DFT results

a double Sc-for-Al substitution, as a pair, at the (213̄0)-plane 180° domain wall in wurtzite AlN (IDB*, kink density 1 per 2.5 cells, wall displacement via kink migration, defect charge state q = 0, located at (0.333, 0.667, 0) and (-0.667, -0.333, 0) in the non-polar reference (parent) cell, wall coverage one per 82 Å²) was studied in r2SCAN+rVV10 (remark: not checked against measurements), where its overall energy barrier for the domain wall to pass the defect, easier direction equals 1.128 eV, its ΔE_barrier for the DW to pass the defect, overall, harder direction equals 1.143 eV and its domain-wall motion barrier without the defect, for the same wall area equals 1.025 eV.